Calculated properties

1. TiAl(110)/ZnSb2O6(100): r2SCAN+rVV10 minimum distance across the interface d_min 1.79 Å, interface dipole potential step ΔV -1.96 eV
2. Fm-3m MgO(100) on I4/mmm Ba2SnO4(001): r2SCAN+rVV10 W_sep 0.759 J/m², minimum distance across the interface d_min 2.16 Å, interface dipole potential step ΔV 1.74 eV
3. SrF2(110)/MgGeP2(100): r2SCAN+rVV10 W_sep 0.310 J/m², minimum distance across the interface d_min 1.72 Å, interface dipole potential step ΔV -1.35 eV
4. Mg(0001)/YGe3(010), fit 4: r2SCAN+rVV10 minimum distance across the interface d_min 2.71 Å
5. Fm-3m CaF2(111) on Fm-3m ThO2(111): r2SCAN+rVV10 with HSE06 band edges valence band offset Ev(CaF2) − Ev(ThO2) -2.58 eV, conduction band offset Ec(CaF2) − Ec(ThO2) 0.879 eV
6. Cmcm TiSi2(021) on F-43m SiGe(110): r2SCAN+rVV10 with HSE06 band edges (remark: this method failed a lab check: a barrier's change between two metals on one substrate) φBn 0.606 eV, φBp 0.402 eV
7. P21212 Pd7Se4(100) on F-43m ZnS(100): r2SCAN+rVV10 (remark: this method failed a lab check: work of separation) W_sep 1.24 J/m²
8. In(101)/AgAlS2(101): r2SCAN+rVV10 (remark: this method failed a lab check: work of separation) W_sep 0.839 J/m²
9. cubic GeTe(110)/cubic LaAlO3(110): r2SCAN+rVV10 W_sep 0.586 J/m², minimum distance across the interface d_min 1.93 Å, interface dipole potential step ΔV 0.834 eV
10. CaO2H2(0001)/ZnGa2O4(111): r2SCAN+rVV10 W_sep 1.66 J/m², minimum distance across the interface d_min 0.986 Å, interface dipole potential step ΔV -1.32 eV
11. Al2VO4 in #74: r²SCAN calculated minimum direct band gap 1.49 eV
12. ZrTa2B6 in #191: r²SCAN calculated density 10.09 g cm⁻³, energy above the lowest-energy combination of other phases 30 meV per atom, cohesive energy per atom 7.35 eV atom⁻¹, density of states at the Fermi level 0.21 per eV per atom